Simulation summary

According to RPBE ΔSCF on r²SCAN+rVV10 geometries, a surface Cu atom (bonded to 9 Cu, and to Si of the adsorbate; level with the adsorbate-free surface's top heavy atom; one of 2 alike) beside reacted SiMe2Cl2 (split into C2H6ClSi (on Cu) and Cl (on Cu)) on clean Cu(111) surface (coverage 1.14 per nm²) (remark: its lab check passed, but had no case like this; other products may be lower) has a core-level Cu 2p3/2 binding energy (from the Fermi level, calibrated to one measured line) of 932.85 eV and a core-level Cu 2p3/2 binding-energy shift (relative to the substrate's own line) of 0.04 eV.